{"compound": "amorphous SiO2 with 4.1 OH per nm²", "system": "adsorbed product of the step OH* + CF3COOH → O2CCF3* + H2O, coverage 0.69 per nm²", "method": "r2SCAN on r2SCAN+rVV10 geometries", "remark": "one small patch, and a learned potential made the glass; the surface is metastable, as it has a lower form; the product may have lower forms", "vacuum-level shift upon adsorption (vs. the adsorbate-free surface) [eV]": 0.43}
{"compound": "bare (0001) surface of α-Al2O3", "system": "reacted AlMe2(OiPr) (split into C4H10AlO (on Al and O) and CH3 (on Al)), 0.73 nm⁻² coverage", "method": "r2SCAN on r2SCAN+rVV10 geometries", "remark": "other products may be lower", "vacuum-level shift upon adsorption (vs. the adsorbate-free surface) [eV]": -0.51}
{"compound": "(2×1)-reconstructed Si(100) surface with each dimer atom capped by one F", "system": "reacted H2O2 (split into 2 × OH (on Si)), 0.85 nm⁻² coverage", "method": "r2SCAN on r2SCAN+rVV10 geometries", "remark": "other products may be lower", "vacuum-level shift upon adsorption (vs. the adsorbate-free surface) [eV]": -0.48}
{"compound": "fluorinated m-HfO2(-111) at a coverage of 18.3 F atoms nm⁻²", "system": "intact adsorbed acetylacetone (enol), 0.76 nm⁻² coverage", "method": "r2SCAN on r2SCAN+rVV10 geometries", "remark": "the surface is metastable, as it has a lower form; a bond of the surface opens", "vacuum-level shift upon adsorption (vs. the adsorbate-free surface) [eV]": -2.15}